DFT results

formula; space group; case; method; remark; result
HfZrO4; Pc; La on Zr's site next to interstitial H, polar orthorhombic phase, Hf and Zr in alternate (001) planes, charge -1, spin 1/2, about C1 symmetry, nucleus: Hf with 7 O at 2.04 to 2.25 Å, 3.46 Å from the atom with the most spin; PBEsol on HSE06 geometries; this charge is never the stable one; spin-up minus spin-down electron count in the atom's Voronoi cell 0.012 electrons
monoclinic ZrO2; P21/c; Mo on Zr's site, charge 0, spin 1, about C1 symmetry, nucleus: O with 1 Mo at 2.05 Å and 2 Zr at 2.06 to 2.13 Å, 2.05 Å from the atom with the most spin; r2SCAN on HSE06 geometries; -; "¹⁷O nuclear quadrupole coupling e²Qq/h -2.84 MHz; spin-up minus spin-down electron count in the atom's Voronoi cell 0.077 electrons"
alpha-quartz SiO2; P3221; C on Si's site next to Zr on Si's site, charge +1, spin 1/2, about C1 symmetry, nucleus: Zr with 4 O at 1.90 to 2.07 Å, part of the defect, 2.98 Å from the atom with the most spin; DD-PBE0 on HSE06 geometries; "the isotropic part is numerically unsure by about 3 MHz; the isotropic part lacks core polarization"; isotropic ⁹¹Zr HFCC 0.65 MHz
amorphous indium-zinc oxide (2:1 In:Zn); -; "O atom (bonded to 2 In and 1 Zn; 2.77 Å from the defect) at interstitial H (charge -1; as a hydroxyl; nearest metals Zn at 2.4 Å, Zn at 2.5 Å, In at 2.7 Å, In at 2.8 Å and In at 3.0 Å)"; HSE06 on r2SCAN geometries; "such values missed their lab check; a learned potential made the glass; metals trap two of the electrons, and in HSE06 such forms are almost never as stable as charge +1; includes a lasting rearrangement of the glass; the sign means little, as η is near 1"; ¹⁷O quadrupole coupling constant (C_Q) -3.00 MHz
amorphous gallium-zinc oxide (5:1 Ga:Zn); -; "11 O atoms (those within 4 Å of the defect) at an O vacancy (charge +2; the missing O was bonded to 3 Ga; nearest metals Ga at 2.1 Å, Ga at 2.6 Å, Ga at 2.7 Å, Ga at 2.9 Å and Ga at 3.8 Å)"; r2SCAN; "not checked against measurements; a learned potential made the glass; includes a lasting rearrangement of the glass; without the cell's charged background, about 0.2 eV higher per unit of positive charge"; average initial-state O 1s core-level binding energy shift relative to the same atoms in the defect-free structure 0.26 eV
bare Mo(211) following nitrogen adsorption, 6.2 × 10¹⁴ cm⁻² N added; -; removal of one surface atom as Mo(g), surface unit cell of 0.97 nm²; rev-vdW-DF2//r2SCAN+rVV10; "not checked against measurements; an upper bound; its electronic state is in doubt; r2SCAN+rVV10's magnetism here may be an artefact"; E_removal (easiest site found, any ligands from the surface) 7.23 eV
SiH2Cl2 adsorbed on Ru/Si-terminated CsCl-type RuSi(110) precovered with 7.2 Cl per nm²; -; 0.97 nm² cell; r2SCAN+rVV10//rev-vdW-DF2; "the same calculation in rev-vdW-DF2 missed its lab check on clean surfaces; the layer rearranges into a higher form than its reference, and a lower one may exist; an adsorbed state may be short-lived; it may split as it lands"; shift in adsorption energy vs. the clean surface (positive if weaker) 1.23 eV
an extra Be atom in porous organosilicate glass (SiCOH) with two methyl groups to three Si; -; mean over cells' lowest sites; PBEsol on r2SCAN geometries; "not checked against measurements; the glass is a bond-switching model"; charge-state transition level (2+/0) referenced to the VBM 2.22 eV
clean In0.5Ga0.5As(110) surface; -; etch step COF2(g) → COF (on 1 As) + F (on 1 In) (COF2 breaking its C-F bond), 1.46 nm² supercell; rev-vdW-DF2//r2SCAN+rVV10; "not checked against measurements; the adsorbed state is a chemically bound adduct; the alloy is an ordered stand-in; the path starts from an adduct"; reactant adsorption energy (negative if bound) -0.51 eV
CdTe (cadmium telluride); F-43m, #216; tensile axis ∥ [221], all other σij = 0; r2SCAN; -; "volume change at 1% tensile strain 0.4 %; volume change at 2.5% tensile strain 0.9 %; volume change at 5% tensile strain 1.7 %; volume change at 7.5% tensile strain 2.5 %; volume change at 10% tensile strain 3.1 %; volume change at 12.5% tensile strain 3.5 %"
α-Al2O3; R-3c; Ir on Al's site, charge +2, spin 1, about C1 symmetry, nucleus: O with 3 Al at 1.93 to 2.11 Å and 1 Ir at 1.94 Å, 1.94 Å from the atom with the most spin; HSE06; -; p-orbital spin population in the atom's PAW sphere 0.073 electrons
sodium-doped CdTe (F-43m) with a dopant concentration of 2.3×10²⁰ atoms/cm³ (1.56% of the cadmium replaced); -; periodically arranged neutral impurities, cell dimensions from r2SCAN+rVV10 for the undoped crystal, no spin-orbit interaction; TASK on r2SCAN geometries; not checked against measurements; "doped-to-undoped band velocity ratio at the Fermi surface, corrected for supercell band folding 0.94; retained spectral weight (unfolded band, Fermi surface) 93 %; projection of the band onto Na atoms at the Fermi surface 0.1 %; site-projected band weight at the Fermi surface (replaced atom, before doping) 0.3 %"
amorphous indium-gallium oxide (1:5 In:Ga); -; "O atom (bonded to 3 Ga; 2.52 Å from the defect) at an O vacancy holding one H (charge -1; as H on metal; the missing O was bonded to 1 In and 2 Ga; nearest metals Ga at 1.3 Å, Ga at 1.8 Å, In at 2.4 Å, Ga at 3.1 Å and Ga at 3.6 Å)"; HSE06 on r2SCAN geometries; "such values missed their lab check; a learned potential made the glass; the structure isn't a minimum in HSE06; it may ionize in a larger cell; metals trap two of the electrons, and in HSE06 such forms are almost never as stable as charge +1"; ¹⁷O quadrupole coupling constant (C_Q) 4.45 MHz
the reaction SiFI* → SiF* + I* on Si-terminated ZrSi2(021) (axes c < a < b); -; -; harmonic transition-state theory on rev-vdW-DF2; this method missed its lab check on barriers; "log₁₀ of the forward rate constant kf (s⁻¹) at 200 °C 10.5; log₁₀ of the forward rate constant kf (s⁻¹) at 300 °C 10.8; log₁₀ of the forward rate constant kf (s⁻¹) at 400 °C 11.1; base-10 logarithm of the per-site reverse rate constant in s⁻¹ at 300 °C and unit coverages 2.4"
Ge–Si bond cleavage in Ge(OH)3-SiH3 (a cluster model of SiGe) by HF together with H3O⁺ in aqueous solution; -; associative mechanism, 3 additional explicit waters, preformed etchant complex at 1 mol/L; ωB97M-V/C-PCM//B3LYP-D4; "this method missed its lab check; ωB97M-V's barriers for Ge and SiGe are far above those from measured etch rates"; "ΔG‡(25 °C, largest rise from reactants or any earlier minimum, incl. off-path) 211.8 kJ/mol; log₁₀(k_TST/s⁻¹) per bond (25 °C, [preassociated etchant] = 1 M) -24.3"
near-interface Ge dangling-bond defect backed by one Ge and two Si at SiO2 on relaxed Si0.5Ge0.5(001); -; 0.5 Å into the Si0.5Ge0.5 from interface 2, total charge 0, reaction: Ge-H + HCl → Ge-Cl + H2; r2SCAN; "one path at one site in one model; the start differs between HSE06 and r2SCAN; not checked against measurements"; EIS − [E(neutral passivated site) + E(HCl, gas)] 0.96 eV